amorphous mixed oxide of indium, gallium and zinc in the atomic proportions 1:1:2, Ga atom (with a share of the trapped electrons; neighbours O at 1.86, 1.89 and 1.94 Å; nearest metal Ga at 2.48 Å; 1.39 Å from the defect) at an O vacancy with one H 2.1 Å away (charge -1; as H on metal; the missing O was bonded to 2 Ga and 1 Zn; the metals nearest to the vacant site are Ga at 1.4 Å, Ga at 1.4 Å, Zn at 2.1 Å, In at 3.1 Å and Zn at 3.1 Å) by r²SCAN ΔSCF (remark: not checked against measurements; a learned potential made the glass; metals trap two of the electrons, and in HSE06 such forms are almost never as stable as charge +1; without the cell's charged background, about 0.2 eV higher per unit of positive charge) => XPS chemical shift ΔEb of the Ga 2p level relative to its mean in the defect-free film -0.62 eV
amorphous In-Ga-O with In:Ga = 1:1, Ga atom (with a share of the trapped electrons; neighbours O at 1.88, 1.90 and 1.95 Å; nearest metal In at 2.70 Å; 4.09 Å from the defect) at interstitial H (charge -1; as a hydroxyl; nearest metals Ga at 2.3 Å, Ga at 2.5 Å, In at 2.6 Å, Ga at 2.6 Å and In at 2.9 Å) by LAK ΔSCF on r²SCAN geometries (remark: not checked against measurements; a learned potential made the glass; metals trap two of the electrons, and in HSE06 such forms are almost never as stable as charge +1; includes a lasting rearrangement of the glass; without the cell's charged background, about 0.2 eV higher per unit of positive charge) => XPS chemical shift ΔEb of the Ga 2p level relative to its mean in the defect-free film -0.23 eV
zinc blende GaP, W dopant on a Ga site, charge -1, atom: Ga with 4 P at 2.36 to 2.37 Å, 3.9 Å from the defect by HSE06 ΔSCF on r²SCAN geometries (remark: such values missed their lab check, which had only other elements; one k-point can split like atoms by about 0.3 eV) => binding-energy shift of the Ga 2p photoemission peak from its position in the defect-free material -0.48 eV
amorphous In-Ga-O with In:Ga = 3:1, Ga atom (with a share of the trapped electrons; neighbours O at 1.84, 1.94 and 1.95 Å; nearest metal Ga at 2.56 Å; 1.67 Å from the defect) at an O vacancy (charge 0; the missing O was bonded to 2 In and 2 Ga; nearest metals Ga at 1.5 Å, Ga at 1.7 Å, In at 2.5 Å, In at 2.7 Å and In at 3.6 Å) by r²SCAN ΔSCF (remark: not checked against measurements; a learned potential made the glass) => XPS chemical shift ΔEb of the Ga 2p level relative to its mean in the defect-free film -0.47 eV
amorphous mixed oxide of indium, gallium and zinc in the atomic proportions 3:2:1, Ga atom (neighbours O at 1.86, 1.88, 1.94 and 2.10 Å; H at 1.63 Å; nearest metal Zn at 3.12 Å; 1.63 Å from the defect) at an O vacancy holding one H (charge +1; as H on metal; the missing O was bonded to 1 In, 2 Ga and 1 Zn; nearest metals Ga at 1.8 Å, In at 2.0 Å, Ga at 2.6 Å, Zn at 3.1 Å and Ga at 3.2 Å) by HSE06 ΔSCF on r²SCAN geometries (remark: not checked against measurements; a learned potential made the glass; without the cell's charged background, about 0.2 eV higher per unit of positive charge) => XPS chemical shift ΔEb of the Ga 2p level relative to its mean in the defect-free film 0.00 eV
monoclinic Ga2O3, Sn dopant on a Ga site paired with a C dopant on an O site, charge +1, on the O site with 3 Ga at 1.84 to 1.94 Å and the Ga site with 6 O at 1.94 to 2.07 Å, atom: Ga with 3 O at 1.85 to 1.89 Å and 1 C at 1.94 Å, 1.9 Å from the defect by HSE06 ΔSCF on r²SCAN geometries (remark: such values missed their lab check, which had only other elements) => Ga 2p BE shift referenced to the same crystallographic site in the pristine host -0.16 eV, Ga 2p XPS chemical shift vs. the mean of all gallium sites in the defect-free crystal -0.12 eV
SiO2 on (1-100) GaN, Ga atom (bonded to 3 N at 1.86 to 1.88 Å; 0.0 Å from the defect's centre; 1.0 Å into the GaN from the interface) at a Ga dangling bond (backed by three N) (charge +1; 1.0 Å into the GaN from the interface) in a stack by r²SCAN ΔSCF on HSE06 geometries (remark: atoms' shifts narrowly missed their lab check; one small model of the interface) => Ga 2p CLS vs. the mean BE in the defect-free GaN interior 1.61 eV
a-InGaZnO4, metal atom (of those within 4 Å) whose 1s level changes most at interstitial H (charge +1) by LAK ΔSCF on r²SCAN geometries (remark: not checked against measurements; a learned potential made the glass; without the cell's charged background, about 0.2 eV higher per unit of positive charge; some sites include a lasting rearrangement of the glass) => site-averaged Ga 2p CLS (26 Ga sites, site BE minus mean Ga BE in the defect-free film) 0.28 eV, Ga 2p BE shift vs. the defect-free film's Ga mean (lowest of 26 Ga sites) -0.15 eV, Ga 2p binding energy minus its mean over Ga atoms in the defect-free film, highest of 26 sites where the atom in question is Ga 0.66 eV, Ga 2p XPS binding-energy shift from the element's average in the defect-free film (mean over the 18 sites 4-fold coordinated by O) 0.31 eV, site-averaged In 3d CLS (13 In sites, site BE minus mean In BE in the defect-free film) 0.12 eV
amorphous mixed oxide of indium, gallium and zinc in the atomic proportions 1:3:6, Ga atom (neighbours O at 1.85, 1.87 and 1.88 Å; H at 1.64 Å; nearest metal Zn at 3.07 Å; 1.64 Å from the defect) at an O vacancy holding one H (charge +1; as H on metal; the missing O was bonded to 1 Ga and 3 Zn; nearest metals Ga at 1.8 Å, Zn at 2.0 Å, Zn at 2.3 Å, Zn at 2.8 Å and Ga at 3.4 Å) by HSE06 ΔSCF on r²SCAN geometries (remark: not checked against measurements; a learned potential made the glass; without the cell's charged background, about 0.2 eV higher per unit of positive charge) => XPS chemical shift ΔEb of the Ga 2p level relative to its mean in the defect-free film 0.25 eV